Simulation summary

[r2SCAN+rVV10] K2Hg3Se4 (Ibam): electron density-of-states effective mass = 0.22 m_0, lightest principal electron mass = 0.15 m_0, effective electron mass mn* in the direction of largest mass = 0.33 m_0, interband spacing to the next-higher band at the electron band edge = 0.86 eV, DOS effective mass md* for holes = 4.58 m_0, hole effective mass in the lightest direction = 1.25 m_0
[r2SCAN+rVV10] KMn4SbSe3 (I4mm): volumetric mass density = 4.65 g/cm^3, decomposition energy (negative if stable) = 84 meV atom⁻¹, cohesive energy = 3.62 eV atom⁻¹, D(EF) = 0.16 per eV per atom
[LDA] Li2HgCl4 (I-42m): formation enthalpy = -1.44 eV atom⁻¹
[r2SCAN+rVV10] NaTlTe (P4/nmm): formation enthalpy = -0.69 eV atom⁻¹
[Boltzmann equation in PET-OMAD (on a structure that the potential relaxed and DFT didn't)] HfTeSe (P3m1), temperature: 300: average phonon thermal conductivity at 300 K from Boltzmann transport with an ML potential = 4.90 W/mK, κph at 300 K along the most thermally conductive direction, from the BTE using a machine learning potential (MLP) = 7.00 W/mK, smallest principal value of the MLIP-based BTE lattice thermal conductivity tensor at 300 K = 0.70 W/mK, ratio of maximum to minimum directional lattice thermal conductivity at 300 K from the Boltzmann transport equation with a machine learning interatomic potential = 9.46, average lattice thermal conductivity without isotope scattering at 300 K from the Boltzmann transport equation with a machine-learned interatomic potential = 5.00 W/mK, average fractional linewidth Γ/ω at T = 300 K from the phonon BTE with an ML potential = 1.5 %
[r2SCAN+rVV10 with independent particles and r2SCAN+rVV10's gap, where absorption reaches 1 per μm] GeTe2 (I-42d) (remark: by direct transitions alone, 0.94 eV above the indirect gap): threshold energy hν for an absorption coefficient of 1 per micron = 1.34 eV
[r2SCAN] Sr3InAs3 (Cm): magnetization M = 0.00 μB/atom
[r2SCAN] Rb3NaGe4 (Cmcm), temperature: 300: τ_4ph⁻¹/τ_tot⁻¹ for heat-carrying modes (r2SCAN-BTE, T = 300 K) = 16 %, Λ50 at 300 K (phonon BTE, r2SCAN) = 2.6 nm
[r2SCAN] Co2Sn3Te3 (R-3): formation enthalpy = -0.18 eV atom⁻¹
[r2SCAN, averaged at 300 K] BiInO3 (R3c): direction-averaged hole mass = 2.85 m_0
[r2SCAN, from the optical spectrum] BaAlSiBi (I4/mmm), wavelength: 555, thickness: 10: ωp,intra = 4.45 eV
[phonons alone in PBEsol, at 300 K] YCoC2 (Amm2): electron mean free path at 300 K = 5.7 nm